| crystal | space group | system | theory | result |
|---|---|---|---|---|
| TiMoCoAl5 | P4/mmm | +1% uniaxial strain along [100] | LDA | V/N 14.0 A^3/atom |
| TaMoSeTe3 | - | 2D sheet | LDA | density of states within about 0.2 eV of the Fermi energy 0.650 states/eV per atom |
| monoclinic Ti3MoSi3Ge | Pm, no. 6 | (001) plane strained biaxially by +1.5% | PBE | lattice constant a 5.093 Å; lattice parameter b 3.684 Å; c 6.961 Å; crystal density 5.399 g cm⁻³; average nearest-neighbor distance 2.515 Å; shortest Mo nearest-neighbour distance 2.580 Å |
| trigonal tungsten molybdenum oxide W2MoO9 | P-3m1, no. 164 | - | HSE06@PBE | calculated bandgap energy 1.94 eV |